Computed values

| Formula | Symmetry | System | Method | Remark | Result |
|---|---|---|---|---|---|
| Zr3Mn8Al | P3m1, trigonal | tantalum incorporated on the zirconium sublattice (next to 12 Mn and 4 Zr), 1 in 9 | PBEsol+DMFT | - | largest lasting moment of a d shell in the paramagnet 0.790 μB; largest instantaneous moment of a d shell 2.178 μB |
| Mn2RuC6N6 | P-31m, trigonal | - | GW (G0W0@HSE06) | - | computed widest gap near the Fermi level 5.616 eV; computed gap between filled and empty levels 5.616 eV |
| diarsenic tritelluride | P-1, triclinic | bismuth incorporated on the arsenic sublattice, 1 in 18 | r²SCAN+D3(BJ) | - | lattice constant a 4.060 Å; lattice constant b 4.063 Å; lattice constant c 10.26 Å; mean distance from the doped site to its 6 nearest neighbours 3.089 Å; change in volume per atom 1.760 % |
| Pt7Sn | Fm-3m, cubic | iridium incorporated on the platinum sublattice (next to 12 Pt), 1 in 28 | HSE06 | - | substitution energy 0.4 eV |
| delafossite ScCuO2 | R-3m, rhombohedral | (11-20)-oriented surface, 8.0 Å film | HSE06 | - | mean distance to the nearest neighbour 1.882 Å; distance between the film's outermost nuclei 6.323 Å; shortest distance between two atoms 1.820 Å |
| Sn3Ge3S4Te2 | Cm | - | PBEsol | - | volume 24 Å³/atom |
| GeSi7 | P-4m2, tetragonal | bismuth incorporated on the germanium sublattice, 1 in 4 | r2SCAN | - | substitution energy 1.8 eV |
| Ti2WCu4Al | P21/m, monoclinic | (010)-oriented surface, 6.7 Å film | HSE06 | - | density of states within about 0.2 eV of the Fermi level 0.427 states/eV per atom |
| Zr4CoAg3 | P4/mmm, tetragonal | - | PBEsol+DMFT | - | largest lasting moment of a d shell in the paramagnet 0.683 μB; largest instantaneous moment of a d shell 1.567 μB; mass enhancement of the quasiparticles 1.313 |
| InGa5Al2N2P6 | Cm, monoclinic | - | PBEsol | - | energy of formation -0.3 eV/atom |
| LaScZn2 | P4/mmm | neutral Sc vacancy, 32-atom cell | PBEsol | - | density of states within about 0.4 eV of the Fermi level 0.944 states/eV per atom |
| Sc5Ru4Rh | P4/mmm | (110) surface, 9.0 Å film | r2SCAN | - | surface energy 2.0 J/m2 |
| Co8Ge3Si5 | R3, rhombohedral | neutral cobalt antisite on the germanium site, 64-atom cell, from the pure elements | r²SCAN+rVV10 | doubtful: the cells may be in different spin or electronic states, so their differences needn't come from the stated change | defect formation energy 0.7 eV |
| Ti3InO | Cmcm | neutral O vacancy, 30-atom cell | r2SCAN | - | density of states within about 0.4 eV of the Fermi level 0.720 states/eV per atom |
| VFe2Pt2 | C2/m | (110) surface, 9.5 Å film | SevenNet-l3i5 (machine-learned potential) | - | surface energy 2.2 J/m2 |
| PdPtNi2SiGe | P21/m, monoclinic | - | N12 | doubtful: it includes the strain energy of another functional's geometry | energy of mixing from PdPtNi2Ge2 and PdPtNi2Si2 in the P21/m structure 5.418 meV/atom |
| Ca2Mn2O2SSe | P1, triclinic | copper incorporated on the manganese sublattice (9-fold site), 1 in 8 | HSE06 | - | computed widest gap near the Fermi level 1.669 eV; computed gap between filled and empty levels 1.370 eV; net spin moment of the cell 4 μB; largest spin moment on one atom 4.098 μB |
| FeCoPt3Ni4 | Cm, monoclinic | - | r²SCAN+rVV10 | - | density of states within about 0.4 eV of the Fermi level 0.774 states/eV per atom; spin polarisation near the Fermi level -61.70 %; largest spin moment on one atom 3.274 μB |
| D022 VAl3 | I4/mmm | Au substituting for Al (site 2 of 2), 1 in 27 | PET-OMat-S (machine-learned potential) | - | substitution energy -0.1 eV |
| NbNi2 | I4/mmm, tetragonal | neutral nickel antisite on the niobium site, 27-atom cell, Ni-rich | PBEsol | - | defect formation energy 0.2 eV |
| cuprous hexafluoroantimonate | P-31c, trigonal | silver incorporated on the copper sublattice, 1 in 6 | r²SCAN+D4 | - | density of states within about 0.4 eV of the Fermi level 0.480 states/eV per atom |
| Sn2Si3C2Ge3 | I-4m2, tetragonal | - | LDA | - | density of states within about 0.2 eV of the Fermi level 0.097 states/eV per atom |
| Ga2AlPAs2 | Imm2, orthorhombic | (010)-oriented surface, 4.0 Å film | PBEsol | - | electron affinity 3.8 eV |
| CrFe4Rh | F-43m, cubic | gold incorporated on the rhodium sublattice, 1 in 4 | HSE06 | - | density of states within about 0.4 eV of the Fermi level 0.418 states/eV per atom; spin polarisation near the Fermi level -28.47 %; largest spin moment on one atom 3.709 μB |